Computed values

CdZn5STe3Se2 (Cm) was studied in rev-vdW-DF2, where its excess enthalpy over a mechanical mixture of Cm CdZn5SSe5 and Cm CdZn5STe5 equals 12.72 meV atom⁻¹.